| Crystal | Space group | Functional | Result |
|---|---|---|---|
| Ce2Cs5Cl12 | No. 12 | r²SCAN+U | D(EF) 0.59 per eV per atom |
| Pt2CuTe4 | No. 65 | r²SCAN+rVV10 | principal component of the electric field gradient at the copper site -2.06 ×10²¹ V/m²; Cu quadrupolar asymmetry parameter ηQ 0.21; Cu quadrupolar coupling magnitude 10.9 MHz; highest ν_NQR(Cu) 5.51 MHz |
| Pd3NiAs8 | No. 148 | DFT-r2SCAN | Ni 3d electron count per atom (filled states) 8.7; nickel 3d band centre (filled states only, Fermi level at zero) -2.62 eV; Pd 4d electron count per atom (filled states) 8.9; palladium 4d band centre (filled states only, Fermi level at zero) -4.04 eV; As 4s electron count per atom (filled states) 1.7; arsenic 4s band centre (filled states only, Fermi level at zero) -10.95 eV |
| Na5AtBr4 | No. 12 | r²SCAN+rVV10 | atomic volume 27.7 Å3/atom |
| Cs2PdI2Br4 | I4/mmm | r²SCAN with spin–orbit coupling | valence-band spin splitting Δv 0.00 meV; α (VB spin splitting) 0.00 eV Å; conduction-band spin splitting 0.00 meV; spin-splitting coefficient α for conduction electrons 0.00 eV Å |
| BaCaAu2In | I-4m2 | DFT-r2SCAN | L* (CIELAB colour) 79; colour parameter a* 6; CIE 1976 b* coordinate 4; CIELAB chroma C* 7 |
| Ti2RbCl7 | No. 11 | r²SCAN+U+rVV10 | distance between the nearest titanium and chlorine atoms 2.27 Å; distance between the nearest rubidium and chlorine atoms 3.47 Å |
| Rb2GeCl4F2 | No. 12 | r²SCAN+rVV10 | average Bader charge of Rb 0.88 e; average Bader charge of Ge 2.27 e; average Bader charge of Cl -0.64 e; average Bader charge of F -0.75 e |
| Bi2MoSbO8 | Cmmm | r²SCAN+U | K0 156 GPa |
| Ti2P | No. 139 | DFT-r2SCAN | 11 component of the elastic stiffness tensor in Voigt notation 230 GPa; 12 component of the elastic stiffness tensor in Voigt notation 129 GPa; 13 component of the elastic stiffness tensor in Voigt notation 97.4 GPa; 33 component of the elastic stiffness tensor in Voigt notation 330 GPa; 44 component of the elastic stiffness tensor in Voigt notation 84.5 GPa; 66 component of the elastic stiffness tensor in Voigt notation 119 GPa |
| IrV2Ti | No. 40 | DFT-r2SCAN | atomic volume 14.1 Å3/atom |
| TiV4Mo5 | P4/mmm | DFT-r2SCAN | ρ × λ (worst axis) 8.80 ×10⁻¹⁶ Ω m² |